First-principles data

[r2SCAN+rVV10] YCo4Ni8 (C2/m), neutral Ni vacancy (14-fold site), 26-atom cell, from the pure elements (remark: doubtful: it includes the strain energy of another functional's geometry): defect formation energy = 1.61 eV
[DD-RSH-CAM] chalcopyrite CdGeP2: calculated widest gap near the Fermi level = 1.637 eV, calculated gap between filled and empty levels = 1.637 eV [observed: band gap = 1.8 eV (chalcopyrite, 298 K)]
[HISS] Zr6AlO (R-3), (11-20) surface, 12.5 Å film (remark: doubtful: it includes the strain energy of another functional's geometry): surface energy = 2.19 J/m²
[SOGGA] Sc4AlN3 (P63/mmc), Si substituting for Al, 16.7% Si: density of states within about 0.4 eV of the Fermi level = 0.264 states/eV per atom
[r2SCAN] Pt2Co2SiGe (P4mm): density of states within about 0.4 eV of the Fermi level = 0.553 states/eV per atom, spin polarisation near the Fermi level = -67.24 %, largest spin moment on one atom = 1.011 μB
[N12-SX] MgScNi4 (F-43m): density of states within about 0.4 eV of the Fermi level = 0.439 states/eV per atom
[r2SCAN+SOC] Pt5InGe (P4/mmm), neutral In-site vacancy (V_In), 28 atoms per supercell: density of states within about 0.4 eV of the Fermi level = 0.624 states/eV per atom
[PBEsol+DMFT] V4MoAl (P4/mmm), Zn substituting for Al, 1 in 4: largest lasting moment of a d shell in the paramagnet = 0.278 μB, largest instantaneous moment of a d shell = 1.964 μB
[PBEsol] Y2Pt3CuGe4 (C222): density of states within about 0.4 eV of the Fermi level = 0.426 states/eV per atom
[BLYP] Cs2MnBr6 (Fm-3m), (111) surface plane, thickness t = 12.2 Å (remark: doubtful: it includes the strain energy of another functional's geometry): surface energy = 0.06 J/m²
[PBEsol] Zr4ZnGa (P4/mcc), neutral Zr vacancy, 24-atom cell, from the pure elements: defect formation energy = 3.27 eV
[rVV10] As2S5 (C2/c), Se substituting for S (site 2 of 3), 1 in 20: substitution energy = 0.19 eV
[r2SCAN] Co5Pt6Ni (Immm), (001) surface plane, thickness t = 16.9 Å: calculated band gap = 0.00 eV
[HSE06] Be4B (P4/nmm), (100) surface plane, thickness t = 10.0 Å: work function = 4.86 eV
[LDA] Au6GeBi2 (P-3m1), (10-10) surface plane, thickness t = 10.1 Å: density of states within about 0.2 eV of the Fermi level = 0.356 states/eV per atom
[r2SCAN] Ba3SiO (Imma), neutral O-site vacancy (V_O), 30 atoms per supercell (remark: doubtful: the moment doesn't fit the electron count, so bands are partly filled on this k-mesh): net spin moment of the cell = 1.021 μB, largest spin moment on one atom = 0.028 μB
[HSE06] In6NP3As2 (Cm), Ga substituting for In (site 4 of 6), 16.7% Ga: calculated widest gap near the Fermi level = 0.560 eV, calculated gap between filled and empty levels = 0.560 eV
[PBEsol] Nb3Ni5Sb5 (C2): bulk modulus = 127 GPa
[r2SCAN] B2 MnPd (Pm-3m), Cd substituting for Mn, 1 in 16: density of states within about 0.4 eV of the Fermi level = 0.464 states/eV per atom, spin polarisation near the Fermi level = -3.37 %, net spin moment of the cell = 4.751 μB, largest spin moment on one atom = 4.132 μB
[PBEsol] Nb2CP MAX phase, neutral P-site vacancy (V_P), 32-site supercell, all Δμ = 0 relative to the elemental phases: defect formation energy = 2.65 eV
[bond-order (force field)] Cd5SeTe4 (Imm2): bulk modulus = 40 GPa
[r2SCAN] chalcopyrite CuAlTe2, Ta on the Al site (Ta_Al), substitution level 1/8: net spin moment of the cell = 2 μB, largest spin moment on one atom = 1.306 μB
[PBEsol+D3(BJ)] SiBiTe3, Sn on the Bi site (Sn_Bi) in a sheet, 16.7% Sn doping (remark: doubtful): net spin moment of the cell = 0.486 μB, largest spin moment on one atom = 0.058 μB
[r2SCAN] CoCuAl (P21/m), neutral Co-site vacancy (V_Co), 24 atoms per supercell: density of states within about 0.4 eV of the Fermi level = 0.454 states/eV per atom, spin polarisation near the Fermi level = -43.08 %, net spin moment of the cell = 11.58 μB, largest spin moment on one atom = 1.831 μB